First-principles data

* Cu (110), bare, reaction Ru(EtCp)2 → C14H17Ru* + H* (by C-H scission; Ru(EtCp)2 = bis(ethylcyclopentadienyl)ruthenium) at a full inhibitor layer of (dimethylamino)trimethylsilane (bound by SiMe3(NMe2) → SiC5H14N* + ½ H2; 1.9 per nm²), less one molecule per cell,, 1.08 nm² supercell: r2SCAN+rVV10 Bader net atomic charge of the reacting Cu at the saddle point 0.21 e, Bader net atomic charge of the reacting C at the saddle point -0.30 e, Bader net atomic charge of the reacting H at the saddle point -0.05 e